Crystal, Space group, Method, Bulk modulus [GPa]
ZnBeS2, #115, r²SCAN, 87
CaLaSi2, #63, r²SCAN, 57
BaAu2In5, #12, r²SCAN, 55
WPdAu, #129, r²SCAN, 203
Zn2VWO6, #14, r²SCAN+U, 205
CrVO4-type vanadium(III) orthophosphate, #63, r²SCAN+U, 119
TiCu2Si2, #139, r²SCAN, 151
Pd4AgAl5, #123, r²SCAN, 154
TiPt5Zn2, I4/mmm, r²SCAN, 223
La6SnBi, #123, r²SCAN, 45
MgNbRuAl, #216, r²SCAN, 164
Sc5Zn4In, #123, r²SCAN, 80
K2SrV4O12, #125, r²SCAN, 43
ZrSe2Cl12, #43, r²SCAN+rVV10, 13
Y3AgSiS7, #173, r²SCAN, 72
Ni9GaSi2, #123, r²SCAN, 227